formula & case & theory & remark & E$_{TS}$ − E$_{IS}$ without zero-point energy [eV] \\
\hline
outward diffusion of F at the Si-terminated tetragonal MoSi2(112) surface & 1.2 F atoms/nm², from its most stable site 2.15 to 4.3 Å deep to that up to 2.15 Å deep & r2SCAN+rVV10 on rescaled rev-vdW-DF2 geometries & not checked against measurements; not the effective barrier, as the route passes a lower minimum that would trap the atom & 0.81 \\
subsurface S migration toward the (111) surface of Mo & 1.9 S atoms/nm², from its most stable site 2.15 to 4.3 Å deep to that on the surface & rev-vdW-DF2 & not checked against measurements; metastable, as a structure with a displaced host atom lies over 1 eV lower; the saddle leads to a state with a displaced host atom; not the effective barrier, as the route passes a lower minimum that would trap the atom & 0.62 \\
outward diffusion of O at the Al-terminated RuAl(100) surface & the most weakly bound atom of an adsorbed layer of 5.6 O atoms/nm² (4 per cell), with the others left on the surface, from its most stable site 2.15 to 4.3 Å deep to that up to 2.15 Å deep & rev-vdW-DF2 & not checked against measurements; the saddle leads to a state with another adatom moved; not the effective barrier, as the route passes a lower minimum that would trap the atom & 1.34 \\